DFT results

formula, symmetry, case, theory, remark, result, experiment
orthorhombic Cu2Zn, Cmcm, -, PET-MAD-S 1.6 (machine-learned potential), -, E_f -0.1 eV atom⁻¹, -
orthorhombic AlAs2Ga3P2, Fmm2, -, r²SCAN+D3(BJ), doubtful: it includes the strain energy of another functional's geometry, "E_mix (ref. Al2PAs and Ga2PAs, both P-4m2) 2.386 meV/atom", -
NbTa, -, "(010) thin film, ~14 Å slab cut parallel to {110} of the cubic parent structure, with V occupying the outermost Nb sites", GGA-PBE, -, workfunction 4.6 eV, -
monoclinic GePd2Si, P2_1, -, PW91, -, average DOS within approximately ±0.2 eV of the Fermi level 0.295 states/eV per atom, -
monoclinic GeN4SiSn, P2_1/m, "neutral Ge antisite on the Sn site, periodic cell with 28 atoms", HSE06@PBE, -, calculated widest band gap in the vicinity of the Fermi level 2.894 eV; calculated HOMO-LUMO energy gap ΔE_HL 2.894 eV, -
orthorhombic F8MgMn3, Immm, -, LDA, -, largest atomic spin magnetic moment 4.824 Bohr magnetons, -
hexagonal rhodium monoboride, -, -, GGA-PBEsol, -, unit-cell parameter a 3.363 Å; cell parameter along the c axis 4.067 Å, "a = 3.309, c = 4.224 Å (hexagonal)"
trigonal MoN2Ta, P-3m1, "(10-10) surface plane, 9.9 Å thick film", GGA-PBEsol, -, average nearest-neighbour interatomic distance 2.129 Å; film thickness measured between the outermost atomic centers 8.717 Å; minimum distance between any two atoms 2.089 Å, -
orthorhombic AlInN3Sc, Imm2, -, HSEsol, -, calculated E_gap 3.1 eV, -
orthorhombic N5Ti4Zr, Immm, "(001) surface plane, 7.6 Å thick film", optB88-vdW, doubtful: it includes the strain energy of another functional's geometry, γ_surf 3.0 J/m², -
monoclinic AlAs4Ga3, Cm, -, PBEsol+D3, -, "E_mix (ref. GaAs and AlAs, both P63mc) 2.220 meV/atom", -
tetragonal Al2CuRh, P4/mmm, "(110) surface plane, 6.3 Å thick film", GGA-PBEsol, -, γ_surf 1.6 J/m², -
cubic perovskite rubidium magnesium trifluoride, -, "neutral missing Rb atom, 40-atom supercell, referenced to the pure elements", PBE+D3, doubtful: it includes the strain energy of another functional's geometry, formation energy 6.9 eV, -
K2Ag8Te3Se3, Pmm2, "Ba substituting for K (19-fold site), 1 in 4", WC, doubtful: it includes the strain energy of another functional's geometry, ΔE_sub -2.1 eV, -
GaF3, R-3c, "(10-10) surface, 5.7 Å film", HSE06@PBE, -, ionization potential 11.6 eV, -
InGaN2, P-4m2, -, GGA-PBE, -, atomic volume 14 Å3/atom, -
HfZrO4, Pmmn, "(100) surface, 7.1 Å film", WC, doubtful: it includes the strain energy of another functional's geometry, γ_surf 1.2 J/m², -
hexagonal B4MgTi, P6/mmm, -, GGA-PBE, -, average DOS within approximately ±0.4 eV of the Fermi level 0.158 states/eV per atom, -
α-elemental iron, -, "(001) surface plane, 5.7 Å thick film", PET-OMat-S (machine-learned potential), -, γ_surf 2.6 J/m², "Fe (bcc, Im-3m): mean surface energy 2.1 J/m²"
ScGe2SbSe5, P3m1, "sheet, 1 layer", rev-vdW-DF2, doubtful, electron affinity χ 4.3 eV, -
zinc-blende BP, F-43m, "neutral P-on-B antisite, 32-atom cell", GGA-PBEsol, -, mean outward displacement of first-shell atoms from the defect site 0.224 Å; largest displacement magnitude among host-lattice atoms 0.224 Å, -
W4Cr, R-3m, -, PET-OMat-S (machine-learned potential), -, Hill shear modulus 126.9 GPa; modulus of elasticity (Hill average) 329.9 GPa; elastic constant C11 443.4 GPa; elastic constant C12 190.0 GPa; elastic constant C13 191.5 GPa; elastic constant C33 442.6 GPa, -
rhombohedral GeSb2Se2Te2, R3m, -, HSE06, -, calculated widest band gap in the vicinity of the Fermi level 0.701 eV; calculated HOMO-LUMO energy gap ΔE_HL 0.701 eV, -
InSc2BN4, Cm, "(010) surface, 8.6 Å film", HSEsol, "doubtful: the cells may differ in a second way, such as a distortion that only some of them made, so their differences needn't come from the stated change", electron affinity χ 2.3 eV, -
trigonal NiSn2Zn, P-3m1, "(11-20) surface plane, 8.3 Å thick film", GGA-PBEsol, -, γ_surf 1.0 J/m², -
wurtzite InN, P63mc, "(10-10) surface, 15.5 Å film", optB88-vdW, -, electron affinity χ 5.1 eV, InN (P63mc): electron affinity 5.7 eV
orthorhombic HfN4Zr3, Cmmm, "substitutional Nb impurity at the Hf site, site fraction 1/4", r²SCAN, -, average DOS within approximately ±0.4 eV of the Fermi level 0.317 states/eV per atom, -
YScAlN3, P3m1, "Se substituting for N (next to 3 Sc and 3 Y), 16.7% Se", GGA-PBE, -, calculated HOMO-LUMO energy gap ΔE_HL 0.000 eV, -
α-germanium(II) selenide, Pnma, -, GGA-PBEsol, doubtful: it includes the strain energy of another functional's geometry, E_f -0.2 eV atom⁻¹, formation enthalpy -0.26066 eV/atom (298.15 K)
orthorhombic C6LiNa5, Imm2, -, r²SCAN, -, unit-cell parameter a 5.321 Å; lattice constant b 12.15 Å; cell parameter along the c axis 6.192 Å; volumetric mass density 1.608 g/cm3; average nearest-neighbour interatomic distance 1.896 Å; minimum distance between any two atoms 1.252 Å, -
orthorhombic PdSSe, P2_12_12_1, "substitutional N impurity at the S site, dopant: N, 12.5%", GGA-PBEsol, -, unit-cell parameter a 5.606 Å; lattice constant b 5.680 Å; cell parameter along the c axis 7.053 Å; average distance from the dopant site to its 3 nearest neighbors 2.025 Å; ΔV_atom/V_atom -6.761 %, -
orthorhombic HfO6PbSrTi, Pmmm, -, WC, doubtful: it includes the strain energy of another functional's geometry, "E_mix (ref. Sr2HfTiO6 and Pb2HfTiO6, both P4/mmm) -0.564 meV/atom", -